uncovered (111) face of platinum, surface Pt atom (bonded to 9 Pt, and to C of the adsorbate; 0.2 Å above the adsorbate-free surface's top heavy atom) beside the adsorbed product of the step AlMe2(OiPr) → AlMe(OiPr)* + Me*, adsorbed at a surface density of 0.94 × 10¹⁴ per cm² by PBEsol ΔSCF on r2SCAN+rVV10 geometries (remark: its lab check passed, but had no case like this; the program warned about the relaxation's electronic state; the product may have lower forms) => binding energy of the Pt 4f7/2 photoemission line (zero at the Fermi level, calibrated using one measured line) 71.37 eV, Pt 4f7/2 BE shift from the substrate signal 0.31 eV